crystal & case & functional & length of the forming H–Br bond [Å] & Mayer bond order of the forming H-Br bond \\
\hline
transition state for the gas-phase protolysis reaction TaBr$_{3}$I$_{2}$ + HI → TaBr$_{2}$I$_{3}$ + HBr & singlet path & ωB97X-D3(BJ) & 1.73 & 0.39 \\